Formula, Symmetry, Theory, Remark, Result
Al2InB3P3Sb3, P31m, HSE06, -, density 4.555 g/cm3; average nearest-neighbour interatomic distance 2.171 angstrom; cell parameter a 6.572 angstrom; unit-cell parameter c 6.426 angstrom; average distance d_avg from In to the 4 nearest atoms 2.569 angstrom; average distance d_avg from Al to the 4 nearest atoms 2.420 angstrom
CaMg2Tl4Al2, C2/m, r²SCAN, -, "density 7.181 g/cm3; average nearest-neighbour interatomic distance 2.927 angstrom; cell parameter a 10.86 angstrom; unit-cell parameter b 5.213 angstrom; unit-cell parameter c 8.831 angstrom; ∠(a, c) of the conventional cell 117.4 degrees"
ScTi5Zn7, R3m, GGA-PBEsol, -, density 6.219 g/cm3; average nearest-neighbour interatomic distance 2.599 angstrom; cell parameter a 5.000 angstrom; unit-cell parameter c 27.45 angstrom; average distance d_avg from Sc to the 14 nearest atoms 2.990 angstrom; average distance d_avg from Ti to the 14 nearest atoms 2.945 angstrom
TaNbRh6, P4/mmm, r²SCAN, -, density 12.78 g/cm3; average nearest-neighbour interatomic distance 2.736 angstrom; average distance d_avg from Ta to the 12 nearest atoms 2.736 angstrom; average distance d_avg from Nb to the 12 nearest atoms 2.736 angstrom
PuRuB4, Cmmm, GGA-PBEsol, not the ground state, density 10.84 g/cm3; average nearest-neighbour interatomic distance 1.980 angstrom; cell parameter a 7.318 angstrom; unit-cell parameter b 9.371 angstrom; unit-cell parameter c 3.470 angstrom; average distance d_avg from Ru to the 10 nearest atoms 2.310 angstrom
Mg2Cd4S4TeSe, Cm, r²SCAN, -, "density 4.339 g/cm3; average nearest-neighbour interatomic distance 2.515 angstrom; cell parameter a 7.316 angstrom; unit-cell parameter b 12.62 angstrom; unit-cell parameter c 7.314 angstrom; ∠(a, c) of the conventional cell 109.2 degrees"
Lu3ScNi2Ga2, I4mm, r²SCAN, -, density 9.115 g/cm3; average nearest-neighbour interatomic distance 2.845 angstrom; cell parameter a 4.692 angstrom; unit-cell parameter c 13.68 angstrom; average distance d_avg from Sc to the 14 nearest atoms 3.068 angstrom; average distance d_avg from Lu to the 14 nearest atoms 3.107 angstrom
La4PdPtN4, Cmmm, r²SCAN, -, density 8.495 g/cm3; average nearest-neighbour interatomic distance 2.217 angstrom; cell parameter a 5.276 angstrom; unit-cell parameter b 12.82 angstrom; unit-cell parameter c 5.277 angstrom; average distance d_avg from Pt to the 2 nearest atoms 2.106 angstrom